formula & space group & theory & calculated E_gap [eV] \\
\hline
BaMnSb2 & I4/mmm, no. 139 & HSE03 & 0.00 \\